Simulation summary

amorphous InGaZnO4 (a-InGaZnO4), Zn atom (neighbours O at 1.91, 1.96 and 2.02 Å; H at 1.76 Å; nearest metal Ga at 2.93 Å; 1.76 Å from the defect) at an O vacancy holding one H (charge +1; as H on metal; the missing O was bonded to 2 In, 1 Ga and 1 Zn; nearest metals In at 2.0 Å, Zn at 2.1 Å, Ga at 2.2 Å, In at 2.8 Å and Zn at 3.2 Å) by r²SCAN ΔSCF (remark: not checked against measurements; a learned potential made the glass; without the cell's charged background, about 0.2 eV higher per unit of positive charge) -> Zn 2p BE shift vs. mean Zn BE of the defect-free film 0.35 eV
amorphous multicomponent oxide with In, Ga and Zn cations in a mole ratio of 2:1:1, hydroxyl's O at interstitial H (charge -1; with two electrons trapped on metals) by r²SCAN ΔSCF (remark: a learned potential made the glass; without the cell's charged background, about 0.2 eV higher per unit of positive charge; most sites may ionize in a larger cell; some sites aren't minima in HSE06; most sites include a lasting rearrangement of the glass; most sites are probably less stable than at charge +1) -> site-averaged O 1s CLS in 1 In + 1 Ga + 1 Zn coordination (3 sites, site BE minus mean O BE in the defect-free film) 2.01 eV, O 1s core-level binding energy shift relative to the O average in the defect-free film, averaged over the 3 sites bonded to 1 In and 2 Zn 0.86 eV
PtCl(CO)⁻ + Cl dissociation channel of electron attachment to an isolated PtCl2(CO) molecule by CCSD(T)//ωB97X-D3(BJ) (remark: not checked against measurements) -> thermochemical threshold at 0 K -1.20 eV
Nb (niobium metal) in Im-3m, #229, freestanding 2.97 nm (111) film, number of atomic layers: 31, T: 300 K, transport axis: [1-21] by PBEsol + non-self-consistent spin-orbit coupling on rescaled r²SCAN geometries (remark: not checked against measurements; a slightly lower magnetic state may exist) -> ballistic conductance per unit width for a Fermi level shift of -0.2 eV 34.9 G₀/nm, ballistic conductance per unit width for a Fermi level shift of -0.1 eV 30.5 G₀/nm, ballistic conductance per unit width for a Fermi level shift of +0.1 eV 26.6 G₀/nm, ballistic conductance per unit width for a Fermi level shift of +0.2 eV 26.1 G₀/nm
amorphous multicomponent oxide with In, Ga and Zn cations in a mole ratio of 4:2:3, In atom (with a share of the trapped electrons; neighbours O at 2.12, 2.16, 2.18 and 2.20 Å; nearest metal In at 3.09 Å; 2.07 Å from the defect) at an O vacancy (charge 0; the missing O was bonded to 3 In and 1 Zn; nearest metals In at 1.7 Å, In at 2.1 Å, Zn at 2.4 Å, In at 2.7 Å and Zn at 3.1 Å) by r²SCAN ΔSCF (remark: not checked against measurements; a learned potential made the glass; it may ionize in a larger cell) -> In 3d BE shift vs. mean In BE of the defect-free film -0.73 eV
bare W(110) vs. a-SiO2 (4.1 OH/nm²), initial uptake of HfCl4 after the inhibitor p-toluidine (100 Pa; a layer with a one-molecule gap in each cell wherever it stays), at 10 Pa precursor by transition-state theory on r²SCAN+rVV10 (no better than guessing on published processes) (remark: this method missed its lab check on sticking probabilities; first steps on ideal surfaces, not a film's selectivity; one patch of a glass that a learned potential made; the slab has a lower form; this approach missed its lab check on selectivity; uptake on W(110) may be too high) -> log10 uptake rate on W(110) minus log10 uptake rate on SiO2 at 150 °C 0.0, log10 uptake rate on W(110) minus log10 uptake rate on SiO2 at 250 °C 0.0, log10 uptake rate on W(110) minus log10 uptake rate on SiO2 at 350 °C 0.0
β-gallium(III) oxide in C2/m, #12, complex of N substituting for O and N substituting for O (N_{O}–N_{O}), charge -1, spin 1/2, on the O site with 3 Ga at a mean 1.87 Å and the O site with 3 Ga at a mean 1.87 Å, about C2h symmetry, nucleus: O with 3 Ga at 1.82 to 1.94 Å, 3.07 Å from the atom with the most spin, mean of 4 alike by r²SCAN on HSE06 geometries (remark: this charge is never the stable one; in a test radical the isotropic part was over 25% off the all-electron value) -> ¹⁷O A_iso 1.19 MHz, b(¹⁷O) in A∥ = a + 2b 0.10 MHz
tetragonal (P42/nmc) ZrO2 with Al on 6.25% of the cation sites, Si on 3.12% of the cation sites and compensating vacancies on 1.56% of the O sites, stress-free, one quasi-random Zr29Al2SiO63 cell by r2SCAN (remark: not checked against measurements; the tetragonal cell is distorted, and is tetragonal only on average; the cell is held, and may deform if free) -> average high-frequency dielectric constant ε_∞ 4.87